| Crystal | Case | Theory | Remark | C_Q (e²qQ/h) of ¹⁷O [MHz] |
|---|---|---|---|---|
| a-InGaZnO₄ (cooling rate 270 K/ps) | O atom (bonded to 2 In, 1 Ga and 1 Zn at 1.86 to 2.30 Å), defect-free, quenched sample 1 | HSE06 on r2SCAN geometries | such values missed their lab check; a learned potential made the glass | -2.13 |